Computed values

Q: What does r2SCAN on r2SCAN+rVV10 geometries give for a Cl atom (bonded to B, and to Co of the surface; one of 3 alike) of intact adsorbed BCl3 on adsorbate-free Co(0001) (coverage 1.19 per nm²) (remark: at best metastable, as a reacted form is lower)?
A: The ground-state partial charge on Cl from Bader analysis is -0.64 e, the net Bader charge of the core-ionized chlorine atom, core-hole charge included is -0.05 e and the change in adsorbate Bader electron population from the ground state to the core-hole state (overestimates electron transfer) is 0.58.

Q: What does r2SCAN on r2SCAN+rVV10 geometries give for a Cl atom (bonded to Ge of the surface) of reacted PCl3 (split into Cl2P (on Ge) and Cl (on Ge)) on Ge(100)-p(2×2) (clean, buckled dimers) (coverage 0.78 per nm²) (remark: other products may be lower)?
A: The ground-state partial charge on Cl from Bader analysis is -0.57 e, the net Bader charge of the core-ionized chlorine atom, core-hole charge included is 0.07 e and the change in adsorbate Bader electron population from the ground state to the core-hole state (overestimates electron transfer) is 0.30.